DFT results

Compound	System	Method	Remark	Surface reaction energy ΔE, each adsorbate in its own cell [eV]
reaction H2* → 2 H* on Si-terminated PtSi(011) (axes b < a < c) precovered with 5.1 CH3 per nm²	slab area 1.58 × 10⁻¹⁴ cm² per cell	optB88-vdW//rev-vdW-DF2	not checked against measurements	0.23